Simulation summary

Q: What does PBEsol give for rhombohedral ZnInPTe (R3m) (in the ZnInPSe lattice)?
A: The shear modulus (Hill average) is 24.81 GPa, the Young's modulus (Hill average) is 68.19 GPa, the elastic constant C11 is 135.3 GPa, the elastic constant C12 is 73.63 GPa and the elastic constant C13 is 64.34 GPa.

Task: estimate the HSE06 result for rhombohedral Sr<sub>2</sub>BiI (R-3m).
Answer: volume 41.5 Å³ per atom

Q: What does PET-OMAD-S (machine-learned potential) give for tetragonal Au<sub>12</sub>InSn<sub>2</sub> (I4/m)?
A: The energy of formation is -0.07 eV per atom.

Task: estimate the HSE06 result for cubic Co<sub>4</sub>P<sub>6</sub>N<sub>12</sub>S (I-43m) (remark: not the ground state).
Answer: volume 11.9 Å³ per atom

Q: What does r2SCAN+rVV10 give for CsCl-type CoGa?
A: The density of states within about 0.2 eV of the Fermi level is 0.611 states/eV per atom and the mean Fermi velocity is 2.666 10⁵ m/s.

Q: What does PBEsol give for tetragonal BaCu<sub>2</sub>O<sub>2</sub> (I4<sub>1</sub>/amd) (+3% (001) biaxial strain)?
A: The calculated band gap is 1.02 eV.

Task: estimate the PBEsol result for tetragonal Mg<sub>2</sub>Zr<sub>2</sub>Sc (I4/mmm).
Answer: density of states within about 0.2 eV of the Fermi level 0.863 states/eV per atom, shear modulus (Hill average) 34.82 GPa, Young's modulus (Hill average) 88.52 GPa, elastic constant C11 108.4 GPa, elastic constant C12 39.96 GPa and elastic constant C13 49.24 GPa

Task: estimate the PBEsol result for Ru2O3 (Cmcm).
Answer: density of states within about 0.2 eV of the Fermi level 0.699 states/eV per atom

Q: What does TASK give for orthorhombic V<sub>2</sub>MnGa (Ama2)?
A: The density of states within about 0.2 eV of the Fermi level is 0.580 states/eV per atom.

Q: What does HSE06 give for monoclinic Al<sub>2</sub>B<sub>4</sub>As<sub>3</sub>PSb<sub>2</sub> (Cm) ([010] axis strained uniaxially by -1.5%)?
A: The calculated band gap is 0.91 eV.

Task: estimate the SevenNet-0 (machine-learned potential) result for tetragonal Ca<sub>2</sub>TaIr<sub>4</sub>Si<sub>3</sub> (P-4m2).
Answer: bulk modulus 166 GPa

Task: estimate the PBEsol result for tetragonal TaNbPt<sub>3</sub> (P4mm).
Answer: volume 16.1 Å³ per atom

Task: estimate the r²SCAN result for orthorhombic Ag<sub>3</sub>CuRu<sub>2</sub> (Amm2).
Answer: lattice constant a 4.670 Å, lattice constant b 2.719 Å, lattice constant c 14.66 Å, density 10.51 g/cm³, mean distance to the nearest neighbour 2.705 Å and shortest distance from Ru to its first shell of neighbours 2.675 Å

Q: What does PBEsol give for Ti2Mn3Au (P63/mmc)?
A: The calculated band gap is 0.00 eV.

Task: estimate the MS-PBEl result for cubic ordered Cs<sub>0.5</sub>Rb<sub>0.5</sub>VN<sub>2</sub> (F-43m).
Answer: volume 18.3 Å³ per atom

Task: estimate the PBEsol result for orthorhombic LuRu<sub>2</sub>GeC (Cmcm).
Answer: density 10.28 g/cm³, mean distance to the nearest neighbour 2.122 Å, lattice constant a 3.741 Å, lattice constant b 11.11 Å, lattice constant c 7.180 Å and mean distance from the Lu site to its 4 nearest neighbours 2.636 Å

Task: estimate the PBEsol+DMFT result for Ni3O2 (Cmcm).
Answer: largest lasting moment of a d shell in the paramagnet 1.379 μB and largest instantaneous moment of a d shell 1.562 μB

Task: estimate the PBEsol result for tetragonal Ti<sub>3</sub>HfCN<sub>3</sub> (P4/mmm) (remark: without LO-TO splitting).
Answer: top optical phonon 721 cm⁻¹

Q: What does N12 give for NpSi2 (C2/c)?
A: The net moment is 0.00 μB per atom.

Q: What does PBEsol give for orthorhombic YCoAlGa (Cmc2<sub>1</sub>)?
A: The elastic Debye temperature is 354.8 K.

Q: What does v2-sregTM give for Fe2Pd6CuAg (Cm)?
A: The net moment is 0.75 μB per atom.

Q: What does r²SCAN give for trigonal Pb<sub>6</sub>SSe<sub>4</sub>Te (P3m1) (-2.4% (0001) biaxial strain)?
A: The volume is 29.1 Å³ per atom.

Task: estimate the SOGGA result for Li2InGaSe4 (I-42m) (remark: doubtful).
Answer: static permittivity 11.1

Q: What does PBEsol+D3 give for monoclinic C<sub>2</sub>H<sub>4</sub>As<sub>4</sub> (Cc)?
A: The mean electron mass is 0.69 electron masses.